{"compound": "am-InGaZnO4", "system": "O atom (bonded to 2 In, 1 Ga and 1 Zn; 3.69 Å from the defect) at an O vacancy (charge 0; the missing O was bonded to 2 In and 1 Ga; nearest metals In at 1.4 Å, Ga at 1.7 Å, In at 2.2 Å, Ga at 3.7 Å and Ga at 3.7 Å)", "method": "DFT-r2SCAN", "remark": "not checked against measurements; a learned potential made the glass; with the core hole its sign may differ", "initial-state contribution to the O 1s binding energy shift from the average over O atoms in the defect-free film [eV]": 0.44, "change in the atom's initial-state O 1s binding energy on introducing the defect [eV]": 0.07}